Computed values

1. anatase TiO<sub>2</sub> (I4<sub>1</sub>/amd), Al<sub>Ti</sub>, charge +1, spin 1, about Cs symmetry, nucleus: Ti with 6 O at 1.85 to 2.10 Å, 2.1 Å from the atom with the most spin: PBEsol on HSE06 geometries (remark: a lower, rearranged state exists) isotropic HFCC of titanium-47 1.43 MHz, titanium-47 axial hyperfine parameter b, defined by A∥ = a + 2b -0.08 MHz, ⁴⁷Ti quadrupolar coupling constant 21.7 MHz, spin-up minus spin-down electron count in the atom's Voronoi cell -0.023 electrons